Calculated properties

Task: estimate the HSE06 on r²SCAN geometries result for an O atom (bonded to 1 In, 1 Ga and 1 Zn; 2.75 Å from the defect) at interstitial H (charge +1; as a hydroxyl; nearest metals In at 2.6 Å, Ga at 2.6 Å, In at 3.0 Å, Ga at 3.0 Å and Zn at 3.5 Å) in amorphous InGaZnO4 of low density (5.53 g/cm³) (remark: such values missed their lab check; a learned potential made the glass; includes a lasting rearrangement of the glass).
Answer: quadrupole coupling C_Q of ¹⁷O 5.19 MHz